Simulation summary

NaHgIn4 (space group Cmmm) | r2SCAN | volumetric mass density 7.43 g/cm3 | formation energy with respect to competing phases 28 meV/atom | E_coh per atom 1.97 eV atom⁻¹ | density of states at the Fermi level 0.36 per eV per atom
CdInSbTe (space group Pmn21), (100) surface | r2SCAN | specific surface energy 0.36 J/m2